Within r²SCAN ΔSCF on r²SCAN+rVV10 geometries, a C atom (in C3H9Si; bonded to 3 H and Si; one of 3 alike) of the adsorbed product of the step O-H* + SiMe3(NMe2) → O-SiMe3* + HNMe2 on Ge(100)-(2×1) with one OH and one H coadsorbed on each dimer in a non-alternating arrangement along the row (coverage = 0.78/nm2) (remark: not checked against measurements; the product may have lower forms) is found to have an initial-state C 1s CLS (ref.: C bonded to 3 H and Si in gas-phase DMATMS) of 0.17 eV. Within r²SCAN ΔSCF on r²SCAN+rVV10 geometries, a C atom (bonded to 3 H and C; one of 4 alike) of intact adsorbed Si(OEt)4 on Mo(110) surface with a 1/2 ML (2×1) oxygen overlayer in threefold sites (coverage = 0.89/nm2) (remark: not checked against measurements; at best metastable, as a reacted form is lower) is found to have an initial-state part of the C 1s shift (relative to C bonded to 3 H and C in gaseous Si(OEt)4, after adding the adsorbate-free surface's work function) of 1.13 eV.